Computed values

DFT (r2SCAN) predicts that Ba2Ca2GaSn (P-1, triclinic) has an average distance from Sn to its 11 nearest neighbors of 3.486 Å. DFT (r2SCAN) predicts that Ba4Ca4Ga3Sn (P1, triclinic) has an average distance from Sn to its 11 nearest neighbors of 3.479 Å.